Simulation summary

the reaction HCOOH* → COOH* + H* on Ir(211) precovered with 1.6 (MeCp) per nm², 1.82 nm² cell by rev-vdW-DF2 (remark: not checked against measurements) → ΔE of reaction with adsorbates at infinite separation -1.04 eV
the reaction CO* → C* + O* on Si-terminated NbSi2(10-12) precovered with 13.7 Si per nm², 1.53 nm² cell by r2SCAN+rVV10//rev-vdW-DF2 (remark: not checked against measurements; the surface itself rearranges; the layer has a lower arrangement that the search missed) → ΔE of reaction with adsorbates at infinite separation -1.47 eV
the reaction Al(CH3CH(CH2)CH3)2* + CuI* → Al(CH3CH(CH2)CH3)2I* + Cu* on Al/Cu-terminated θ-CuAl2(101) by r2SCAN+rVV10//rev-vdW-DF2 (remark: this method puts whole depositions too far uphill) → ΔE of reaction with adsorbates at infinite separation 0.24 eV
the reaction Rh(CH2CHCH2)(CO)* → Rh(CO)* + CH2CHCH2* on Rh(100) by rev-vdW-DF2 (remark: this method puts whole depositions too far uphill) → ΔE of reaction with adsorbates at infinite separation 0.01 eV
β-Si3N4(0001) with 6.0 × 10^14 cm⁻² NH2 and 6.0 × 10^14 cm⁻² NH, etch step (*N)2SiF2 + HF(g) + HF(g) → (*N)SiF3 + *NH + HF(g) (HF breaking the Si-N back bond, with a second HF as the proton's relay; once the site has reacted with 1 HF; the site also has a dative bond to *NH2), lateral cell area of 1.50 nm² by rev-vdW-DF2//r2SCAN+rVV10 (remark: not checked against measurements) → reaction energy at infinite separation of both reactants and products -0.49 eV, energy of reaction from the isolated reactants to the adsorbed products, without desorption -0.97 eV
the reaction HCOOH* → COOH* + H* on Ru(10-15) precovered with 0.6 cymene per nm², 1.69 nm² cell, cymene: p-cymene by rev-vdW-DF2 (remark: not checked against measurements; an adsorbed state may be short-lived; the search may have missed a lower arrangement of the layer) → ΔE of reaction with adsorbates at infinite separation -0.60 eV
reaction HfH(NH2)CpCl* → HfHCpCl* + NH2* on Hf/N-terminated HfN(100) by r2SCAN+rVV10//rev-vdW-DF2 (remark: this method puts whole depositions too far uphill) → ΔE of reaction with adsorbates at infinite separation 0.71 eV
reaction Al(dmap)I* → AlI* + dmap* on Al/Cu-terminated η2-CuAl(001) (axes b < c < a), dmap: 1-dimethylamino-2-propoxide by r2SCAN+rVV10//rev-vdW-DF2 (remark: this method puts whole depositions too far uphill) → ΔE of reaction with adsorbates at infinite separation 0.68 eV
amorphous WO3 network, reaction W-O + HBr → W-Br + H-O of one molecule with one W-O bond, single 2.02 Å bond picked for low TS energy, attacked W 5-fold coordinated by O, leaving O 2-fold coordinated by W, bond angle at that O 145° by PBE0-D3(BJ) on r2SCAN+rVV10 geometries (remark: the same calculation in r2SCAN+rVV10 missed its lab check on reaction energies; a learned potential made the glass; other bonds change too; its cells are open ones, with large voids; the search is unsure in glasses with a metal; the molecule splits at another bond first; the attacked bond doesn't fully break) → ΔE_rxn (vs. free molecule + empty glass, negative = favourable) -0.73 eV
clean Si(001)-(2×1) surface, reaction Ge2H6(g) → Ge2H5* + H* (dissociative adsorption) at facing atoms of two dimer rows (bare Si and bare Si), periodic cell with a 2.36 nm² cross section by HSE06-D3(BJ)//r2SCAN+rVV10 (remark: not checked against measurements; a state with two lone dangling bonds may have a lower, spin-polarized form) → reaction energy relative to the separated reactants -2.67 eV
surface step Pt(CH3)2(CO)2* + H* → Pt(CH3)(CO)2* + CH4* on the (111) face of platinum by optB88-vdW//rev-vdW-DF2 (remark: this method puts whole depositions too far uphill; a ligand is bound by another atom than usual) → ΔE of reaction with adsorbates at infinite separation -0.16 eV
hydroxylated α-Al2O3(0001), with 15.3 bridging OH per nm², reaction O-H* + (O)2Ta(NMe2)3* → (O)3Ta(NMe2)2* + HNMe2 (later ligand exchange; following O-H* + Ta(NMe2)5 → O-Ta(NMe2)4* + HNMe2 and then O-H* + O-Ta(NMe2)4* → (O)2Ta(NMe2)3* + HNMe2; the grafted Ta is bonded to two O and one OH of the surface), periodic cell with a 1.37 nm² cross section by RPBE//r2SCAN+rVV10 (remark: not checked against measurements) → reaction energy ΔE with the products at infinite separation 0.56 eV, ΔE_rxn,sep at the best site found -1.27 eV, energy of reaction to the adsorbed products, without desorption 0.39 eV, desorption energy of the gaseous byproduct 0.17 eV